fluorinated α-Al2O3(0001), with 15.3 bridging F per nm², recoil ejection of F from the surface, kick 50° from the outward normal at a random open azimuth to the F atom, which has 2 F-Al bonds to the surface and is outermost, 1.37 nm² cell at 0 K by PBEsol on r2SCAN geometries (remark: not checked against measurements) -> frozen-atom removal energy (to take neutral F far away with every atom frozen) 7.97 eV